Within PBEsol0, rock-salt BaTe (Fm-3m) is found to have a computed minimum vertical band gap of 3.362 eV.